{"compound": "non-crystalline In-Ga oxide of metal composition In:Ga = 1:5", "system": "Ga atom (bonded to 5 O at 1.86 to 2.09 Å), pristine structure from quench run 4", "method": "HSE06 on r2SCAN geometries", "remark": "such values missed their lab check; a learned potential made the glass", "quadrupole coupling C_Q of ⁷¹Ga [MHz]": -13.9}
{"compound": "non-crystalline In-Ga oxide of metal composition In:Ga = 1:2", "system": "Ga atom (bonded to 4 O; 3.88 Å from the defect) at an O vacancy (charge 0; the missing O was bonded to 3 Ga; nearest metals Ga at 1.5 Å, In at 2.2 Å, Ga at 2.8 Å, Ga at 2.9 Å and Ga at 3.4 Å)", "method": "r²SCAN", "remark": "such values missed their lab check; a learned potential made the glass", "quadrupole coupling C_Q of ⁷¹Ga [MHz]": 23.2, "field-gradient asymmetry η": 0.76}
{"compound": "Ga2O3 in the amorphous state", "system": "Ga atom (with a share of the trapped electrons; neighbours O at 1.89, 1.98 and 2.02 Å; nearest metal Ga at 2.52 Å; 1.69 Å from the defect) at an O vacancy (charge 0; the missing O was bonded to 3 Ga; nearest metals Ga at 1.4 Å, Ga at 1.7 Å, Ga at 2.3 Å, Ga at 3.3 Å and Ga at 3.4 Å)", "method": "LAK on r2SCAN geometries", "remark": "such values missed their lab check; a learned potential made the glass; includes a lasting rearrangement of the glass; the sign means little, as η is near 1", "quadrupole coupling C_Q of ⁷¹Ga [MHz]": -18.9, "field-gradient asymmetry η": 0.97}
{"compound": "non-crystalline Ga-Zn oxide of metal composition Ga:Zn = 5:1", "system": "Ga atom (bonded to 4 O at 1.80 to 1.90 Å), pristine structure from quench run 7", "method": "r²SCAN", "remark": "such values missed their lab check; a learned potential made the glass", "quadrupole coupling C_Q of ⁷¹Ga [MHz]": 15.7, "field-gradient asymmetry η": 0.34}
{"compound": "non-crystalline Ga-Zn oxide of metal composition Ga:Zn = 2:1", "system": "Ga atom (bonded to 5 O; to 4 O without the defect; 2.72 Å from the defect) at interstitial H (charge -1; as a hydroxyl; nearest metals Ga at 2.5 Å, Zn at 2.6 Å, Ga at 2.7 Å, Zn at 2.7 Å and Zn at 2.9 Å)", "method": "LAK on r2SCAN geometries", "remark": "such values missed their lab check; a learned potential made the glass; metals trap two of the electrons; includes a lasting rearrangement of the glass", "quadrupole coupling C_Q of ⁷¹Ga [MHz]": -23.3}